Formula	Case	Functional	Mean length of its O-Hf bonds to the surface before the kick [angstrom]	q_Bader of the kicked O (before the kick) [e]	Average QTAIM charge of the Hf atoms directly bonded to it before the impulse [e]
surface-fluorinated monoclinic HfO₂(1̄11) (F areal density 18.3 nm⁻²)	recoil ejection of O from the surface, O knocked outward at 0° to the surface normal, starting 2.94 Å below the highest atom, 4 O-Hf bonds to the substrate, 1.31 nm² supercell at 0 K	DFT-r2SCAN	2.17	-1.32	2.68